DFT results

HISS gives a Ge dangling bond (backed by two O and one Ge) with P in place of the Ge near the interface of GeO2 on Ge(001) (model 2) (in the amorphous GeO2, 1.2 Å away from interface 1) (remark: one site in one model; shallow levels aren't counted; the defect moves or rebonds away from this site; its depth differs with its charge) a charge state of lowest formation energy with E_F at the germanium valence band edge of 2 e and a stable charge state at the Ge CBM of 0.00 e.